DFT results

* Heusler Zn2MgY, spin-orbit: if heavy: DFT (r2SCAN) resistivity at 300 K of a square wire 8 nm wide in r2SCAN, with any correction for spin-orbit coupling 22.5 μΩ cm
* CdMg2TeSe2 (Cmc21): B3LYP, of the electrons alone, at long wavelengths birefringence 0.026, refractive index 2.249
* NiRuF6 (R-3): r2SCAN+U+rVV10 shear modulus 33 GPa, Young's modulus 82 GPa
* HgGeN2 (Pna21): r2SCANh computed band gap 1.05 eV
* Zn5La(20-21) surface (P6/mmm): DFT (r2SCAN) work function 3.60 eV
* PdNiTe (P4/nmm): r2SCAN, from the optical spectrum plasma energy of the free electrons 5.19 eV
* IrLi4O5(110) surface (I4/m): DFT (r2SCAN) surface energy 0.60 J/m2
* K2S (Fm-3m): r2SCAN+rVV10 magnetic moment 0.00 μB/atom
* InPd2Ca2 (C2/c): phonons alone in PBEsol, at 300 K mean free path of electrons at 300 K 16.6 nm
* AcAlO3 (Pm-3m), (211) surface: DFT (r2SCAN) ionization potential 6.16 eV
* Ag3GeTe4(111) surface (Pm-3m): r2SCAN+rVV10 surface energy 0.60 J/m2
* AlCaGeH (P63mc): DFT (r2SCAN) density 3.13 g/cm³, energy above competing phases -13 meV/atom, cohesive energy 3.54 eV/atom
* stannite-type CFTSe: DFT (r2SCAN) largest atomic moment 3.29 μB, magnetisation 0.00 T, lead of parallel spins over the best other order -21 meV per magnetic atom
* ordered CuAlTe0.5S1.5 (C2): strained cells' levels (r2SCAN, without spin-orbit coupling) electrons' deformation potential 2.4 eV
* ordered Mg0.2Zn0.8Te (P3m1): strained cells' levels (r2SCAN, without spin-orbit coupling) holes' deformation potential 2.0 eV
* W4Ca7O19 (C2/m): r2SCANh electronic permittivity 4.20, lowest optical vibration at Γ -132 cm⁻¹, highest vibration at Γ, with the longitudinal shift 949 cm⁻¹